DFT results

* tetragonal BaCu2As2 [P4/nmm]: r2SCAN D(E_F) 0.35 per eV per atom
* tetragonal CaCu2Sb2 [I4/mmm]: r2SCAN D(E_F) 0.42 per eV per atom
* orthorhombic Co3Pt5 [Cmmm]: r2SCAN D(E_F) 0.62 per eV per atom
* monoclinic Au8Zn2Si [Cm]: r2SCAN D(E_F) 0.22 per eV per atom
* orthorhombic Y2Ni5Zn5 [Pmmm]: r2SCAN D(E_F) 0.51 per eV per atom
* tetragonal MoPt6Ga [P4/mmm]: r2SCAN D(E_F) 0.53 per eV per atom
* tetragonal Ho2Fe3Si5 [P4/mnc]: r2SCAN D(E_F) 0.30 per eV per atom
* hexagonal Zr4GaC2P [P-6m2]: r2SCAN D(E_F) 0.34 per eV per atom
* triclinic ScHf2Zr8 [P-1]: r2SCAN D(E_F) 1.11 per eV per atom
* Ba2In2SnBi4 [C2/m]: r²SCAN+rVV10 D(E_F) 0.41 per eV per atom
* tetragonal Y2InSi2 [P4/mbm]: r2SCAN D(E_F) 0.31 per eV per atom
* monoclinic Au2InBi [Pm]: r2SCAN D(E_F) 0.38 per eV per atom